DFT results

Within HSE06, Sr2Au4AgZn3 in P-4m2 is found to have a DOS near E_F (about ±0.4 eV) of 0.326 states/eV per atom.
Within HISS, the (001) face of orthorhombic La2HfZrPt2 intermetallic in Ibam (4.7 Å film) is found to have a calculated E_gap of 0.00 eV.